α-quartz SiO2, S incorporated on the O sublattice paired with B incorporated on the Si sublattice, charge +2, spin 1/2, about C1 symmetry, nucleus: O with 2 Si at 1.59 to 1.63 Å, 3.81 Å from the atom with the most spin; HSE06; isotropic ¹⁷O HFCC -3.39 MHz; anisotropic ¹⁷O hyperfine coupling constant b (A∥ = a + 2b) -0.75 MHz; ¹⁷O CQ -5.60 MHz; quadrupolar asymmetry parameter ηQ 0.22; Voronoi atomic spin population ρ 0.004 electrons; p-orbital spin population in the atom's PAW sphere 0.003 electrons
monoclinic ZrO2 (space group P21/c), Y incorporated on the Zr sublattice paired with Ge incorporated on the Zr sublattice, charge 0, spin 1/2, about C1 symmetry, nucleus: O with 3 Zr at 2.06 to 2.15 Å, 2.76 Å from the atom with the most spin; DD-PBE0 on HSE06 geometries (remark: a lower, rearranged state exists); isotropic ¹⁷O HFCC -3.14 MHz; anisotropic ¹⁷O hyperfine coupling constant b (A∥ = a + 2b) -3.11 MHz; ¹⁷O CQ -0.56 MHz; Voronoi atomic spin population ρ 0.017 electrons